First-principles data

- Rh4GeAs3 (space group Pm, No. 6): r²SCAN resistivity times mean free path along worst axis 43.4 ×10⁻¹⁶ Ω m²
- CrNi9Zn2 (space group P4/mmm): r²SCAN resistivity times mean free path along worst axis 25.7 ×10⁻¹⁶ Ω m², spin polarisation of current 23 %
- AlPdLa (space group Pbcm, No. 57): r²SCAN resistivity times mean free path along worst axis 24.5 ×10⁻¹⁶ Ω m²
- Cr2LaP2 (space group I4/mmm, No. 139): r²SCAN resistivity times mean free path along worst axis 67.8 ×10⁻¹⁶ Ω m²
- ZnRh5Mg2Si2 (space group P4/mbm, No. 127): r²SCAN resistivity times mean free path along worst axis 50.9 ×10⁻¹⁶ Ω m²
- Ga2AuIr2MnTi2 (space group Pmm2, No. 25): r²SCAN resistivity times mean free path along worst axis 91.2 ×10⁻¹⁶ Ω m²
- IrPdTeO6 (space group P-31c, No. 163): r²SCAN resistivity times mean free path along worst axis 50.2 ×10⁻¹⁶ Ω m², spin polarisation of current 100 %
- InCuTi4C2 (space group P-6m2, No. 187): r²SCAN resistivity times mean free path along worst axis 65.9 ×10⁻¹⁶ Ω m², spin polarisation of current 9 %
- Mo2MgSi2 (space group P4/mbm, No. 127): r²SCAN resistivity times mean free path along worst axis 114 ×10⁻¹⁶ Ω m²
- Sn2Zn3PtRh (space group P6_3/mmc, No. 194): r²SCAN resistivity times mean free path along worst axis 19.7 ×10⁻¹⁶ Ω m²
- RhLa6Ge2 (space group P-62m, No. 189): r²SCAN resistivity times mean free path along worst axis 24.2 ×10⁻¹⁶ Ω m², spin polarisation of current 18 %
- Ca2HfRh5Si2 (space group P4/mbm): r²SCAN resistivity times mean free path along worst axis 56.7 ×10⁻¹⁶ Ω m²
- CaHfCu2 (space group P4/mmm): r²SCAN resistivity times mean free path along worst axis 34.4 ×10⁻¹⁶ Ω m²
- Ti4C3 (space group R-3m, No. 166): r²SCAN resistivity times mean free path along worst axis 28.8 ×10⁻¹⁶ Ω m²
- Pt4PdTi5 (space group P4/mmm, No. 123): r²SCAN resistivity times mean free path along worst axis 10.8 ×10⁻¹⁶ Ω m²
- Sn6Ru4Ca (space group I-42m, No. 121): r²SCAN resistivity times mean free path along worst axis 88.6 ×10⁻¹⁶ Ω m²
- Hf5MoRu4 (space group P4/mmm): r²SCAN resistivity times mean free path along worst axis 32.6 ×10⁻¹⁶ Ω m²
- Al3Y9O2 (space group P-3m1, No. 164): r²SCAN resistivity times mean free path along worst axis 35.6 ×10⁻¹⁶ Ω m², spin polarisation of current 4 %
- LaMg4Ag2 (space group Cmmm): r²SCAN resistivity times mean free path along worst axis 15.7 ×10⁻¹⁶ Ω m²
- SnAu2MgBa (space group I-4m2, No. 119): r²SCAN resistivity times mean free path along worst axis 26.2 ×10⁻¹⁶ Ω m²
- Mn4WV5 (space group P4/mmm, No. 123): r²SCAN resistivity times mean free path along worst axis 159 ×10⁻¹⁶ Ω m²
- Fe4LuGe2 (space group P4_2/mnm, No. 136): r²SCAN resistivity times mean free path along worst axis 20.2 ×10⁻¹⁶ Ω m², spin polarisation of current 44 %
- Zn2Ru2CaC (space group P4/mmm, No. 123): r²SCAN resistivity times mean free path along worst axis 20.1 ×10⁻¹⁶ Ω m²
- Rh5Zn6 (space group Immm): r²SCAN resistivity times mean free path along worst axis 14.2 ×10⁻¹⁶ Ω m²